First-principles data

r2SCAN+rVV10 run on Ti5CN4 (space group I4/mmm, tetragonal), neutral point defect V_C, 50-atom cell finished: mean density of states in a window of roughly ±0.4 eV centred on EF = 0.390 states/eV per atom
r2SCAN+rVV10 run on CoI2O6 (space group P21, monoclinic) finished: net magnetization = 0.33 Bohr magnetons per atom
PBEsol+DMFT run on Cu6Se3SCl4 (space group R3, rhombohedral) finished: largest lasting magnetic moment of any d shell in the paramagnetic regime = 0.037 Bohr magnetons, largest instantaneous d-shell moment m_inst = 0.478 Bohr magnetons, quasi-particle mass in units of the bare band mass = 1.023
r²SCAN run on In2GaNSb2 (space group P3m1, trigonal) finished: lattice constant a = 4.149 angstrom, lattice parameter c = 10.47 angstrom, mass density = 5.926 g/cm3, avg. NN distance rNN = 2.422 angstrom, shortest interatomic distance d_min = 2.140 angstrom
TM run on SiC2N4 (space group Pn-3m), Ga substituting for Si, 1 in 8 finished: net magnetic moment of the simulation cell (spin only) = 0.999 Bohr magnetons, largest on-site spin moment = 0.054 Bohr magnetons
HSE06 run on GeSi5 (space group P21/m, monoclinic), (010)-oriented surface, 3.9 Å film, hydrogen-capped finished: E_vac − E_VBM = 5.47 eV
HSE06 run on Sc3SiSe (space group P21/m, monoclinic), (001)-oriented surface, 15.1 Å film finished: calculated band gap Eg = 0.00 eV
r²SCAN run on Sc2Ta3C4 (space group C2/m, monoclinic), (001)-oriented surface, 20.6 Å film finished: avg. NN distance rNN = 2.175 angstrom, separation of the film's two opposite outermost atomic planes = 19.08 angstrom, shortest interatomic distance d_min = 2.118 angstrom
r²SCAN run on MgNbFeNi (space group F-43m) finished: V/N = 13.6 A^3/atom
PBEsol+D3(BJ) run on Bi4Sb2SeTe8, two-dimensional (2D) nanosheet finished: electron affinity (EA) = 4.60 eV
PBEsol run on Y2Pt3AuGa4 (space group P-4m2) finished: mean density of states in a window of roughly ±0.4 eV centred on EF = 0.529 states/eV per atom
r2SCAN+rVV10 run on ordered Hf0.5Zr0.5NbSe3Te (space group Pm, monoclinic) finished: average distance between Hf and its 6 nearest neighbours = 2.748 angstrom, average distance between Zr and its 6 nearest neighbours = 2.684 angstrom
TM run on tetragonal BaO2, point defect B_O, 1 in 16 (remark: doubtful: it includes the strain energy of another functional's geometry) finished: energy of substitution = 3.31 eV
HLE17 run on Pt2Pd7 (space group P-31m, trigonal), neutral point defect V_Pd (next to 10 Pd and 2 Pt), 27-atom cell finished: mean density of states in a window of roughly ±0.4 eV centred on EF = 1.686 states/eV per atom
r2SCAN+rVV10 run on Sr2Ca3Zn2 (space group P-1, triclinic), neutral point defect V_Ca (4-fold site), 35-atom cell, from the pure elements (remark: doubtful: it includes the strain energy of another functional's geometry) finished: formation energy E_f = 1.35 eV
TM run on Al4CO4 (space group Cmc21, orthorhombic), point defect S_C, 1 in 4 (remark: doubtful: it includes the strain energy of another functional's geometry) finished: energy of substitution = 2.86 eV